Simulation summary

At the ωB97M-V//ωB97X-D3(BJ) level, the gas-phase dissociation SnF4(NHMe2)⁺ (in loosely held pieces) → SnF4 + HNMe2⁺ (remark: not checked against measurements) shows a dissociation energy (T = 0 K) of 0.36 eV.
According to ωB97M-V//ωB97X-D3(BJ), the gas-phase dissociation TiCl2(OMe)2⁻ → TiCl2(OMe) + OCH3⁻ (remark: not checked against measurements) has a dissociation energy (T = 0 K) of 4.15 eV.
At the ωB97M-V//ωB97X-D3(BJ) level, the gas-phase dissociation SiMe2I2⁺ (rearranged) → SiMe2I⁺ + I (remark: not checked against measurements) shows a dissociation energy (T = 0 K) of 1.00 eV.
At the ωB97M-V//ωB97X-D3(BJ) level, the gas-phase dissociation TaCl4(dmp)⁻ → TaCl4⁻ + dmp (dmp: 3-dimethylaminopropyl) (remark: not checked against measurements; a ground state's spin is unsure) shows a dissociation energy (T = 0 K) of 3.37 eV.
According to ωB97M-V//ωB97X-D3(BJ), the gas-phase dissociation AlMe3(C2H4)⁻ → AlMe2(C2H4)⁻ + CH3 (remark: not checked against measurements) has a dissociation energy (T = 0 K) of 2.02 eV.
At the ωB97M-V//ωB97X-D3(BJ) level, the gas-phase fragmentation of precursor ion BH(OH₂)⁺ to product ion BH⁺ and neutral H₂O (remark: not checked against measurements) shows a dissociation energy (T = 0 K) of 3.39 eV.
According to ωB97M-V//ωB97X-D3(BJ), the gas-phase dissociation Ru(allyl)2(CO)⁻ → Ru(allyl)(CO) + allyl⁻ (remark: not checked against measurements) has a dissociation energy (T = 0 K) of 3.09 eV.
At the ωB97M-V//ωB97X-D3(BJ) level, the gas-phase dissociation 4-MeOC6H4NH2⁻ (in loosely held pieces) → C6H6N⁻ (SMILES Nc1cc[c]cc1) + OCH3 (parent molecule: 4-methoxyaniline) (remark: not checked against measurements; the ion is at best metastable) shows a dissociation energy (T = 0 K) of 2.68 eV.
At the ωB97M-V//ωB97X-D3(BJ) level, gas-phase fragmentation of the TaF₃Cl₂⁻ anion to TaF₃Cl⁻ and atomic chlorine (remark: not checked against measurements) shows a dissociation energy (T = 0 K) of 4.17 eV.
According to ωB97M-V//ωB97X-D3(BJ), the gas-phase dissociation TeMe(SiH3)⁺ → TeMe⁺ + SiH3 (remark: not checked against measurements) has a dissociation energy (T = 0 K) of 2.97 eV.
At the ωB97M-V//ωB97X-D3(BJ) level, gas-phase cleavage of the parent ion WF₆⁺ into the fragment ion WF₅⁺ and atomic F (remark: not checked against measurements) shows a dissociation energy (T = 0 K) of 0.31 eV.
At the ωB97M-V//ωB97X-D3(BJ) level, the gas-phase dissociation Nb(NtBu)F3⁻ → NbF3 + NtBu⁻ (remark: not checked against measurements; a ground state's spin is unsure) shows a dissociation energy (T = 0 K) of 6.11 eV.
According to ωB97M-V//ωB97X-D3(BJ), the gas-phase dissociation CoS⁻ → Co + S⁻ (remark: not checked against measurements; a ground state's spin is unsure) has a dissociation energy (T = 0 K) of 3.14 eV.
At the ωB97M-V//ωB97X-D3(BJ) level, gas-phase fragmentation of the SiOI⁻ anion to SiI⁻ and atomic oxygen (remark: not checked against measurements) shows a dissociation energy (T = 0 K) of 7.62 eV.
According to ωB97M-V//ωB97X-D3(BJ), anion dissociation (NbOF⁻ → NbO + F⁻, gas phase) (remark: not checked against measurements; a ground state's spin is unsure) has a dissociation energy (T = 0 K) of 3.92 eV.
At the ωB97M-V//ωB97X-D3(BJ) level, the unimolecular gas-phase decomposition of the rearranged CH₂FCH₂ monocation to C₂H₃F⁺ + H (parent molecule: 2-fluoroethyl radical) (remark: not checked against measurements) shows a dissociation energy (T = 0 K) of 3.86 eV.
At the ωB97M-V//ωB97X-D3(BJ) level, gas-phase cleavage of the parent ion MnF₄⁺ into the fragment ion MnF₃⁺ and atomic F (remark: not checked against measurements) shows a dissociation energy (T = 0 K) of 1.98 eV.
According to ωB97M-V//ωB97X-D3(BJ), gas-phase fragmentation of the MoO₂Cl₂⁻ anion to MoOCl₂⁻ and atomic oxygen (remark: not checked against measurements; unsure, as CCSD(T) disagrees) has a dissociation energy (T = 0 K) of 6.33 eV.
According to ωB97M-V//ωB97X-D3(BJ), the gas-phase dissociation pyridazine⁻ → C4H3N2⁻ (SMILES [c]1ccnnc1) + H (remark: not checked against measurements; more diffuse functions might bind the anion more; the ion is at best metastable; a dipole-bound anion wouldn't show in this basis) has a dissociation energy (T = 0 K) of 2.83 eV.
At the ωB97M-V//ωB97X-D3(BJ) level, the SiH₃ + I⁺ dissociation channel of isolated SiH₃I⁺ (remark: not checked against measurements) shows a dissociation energy (T = 0 K) of 4.00 eV.
According to ωB97M-V//ωB97X-D3(BJ), the gas-phase fragmentation of precursor ion MgBr(NH₂)⁺ to product ion MgBr⁺ and neutral NH₂ (remark: not checked against measurements) has a dissociation energy (T = 0 K) of 2.20 eV.
At the ωB97M-V//ωB97X-D3(BJ) level, the gas-phase dissociation BMe2(NEt2)⁺ → BMe2 + NEt2⁺ (rearranged) (remark: not checked against measurements) shows a dissociation energy (T = 0 K) of 2.17 eV.
According to ωB97M-V//ωB97X-D3(BJ), the gas-phase dissociation Sb(vinyl)2⁻ → Sb(vinyl)⁻ + C2H3 (remark: not checked against measurements) has a dissociation energy (T = 0 K) of 2.84 eV.
At the ωB97M-V//ωB97X-D3(BJ) level, gas-phase cleavage of the parent ion AlFCl⁺ into the fragment ion AlF⁺ and atomic Cl (remark: not checked against measurements) shows a dissociation energy (T = 0 K) of 4.37 eV.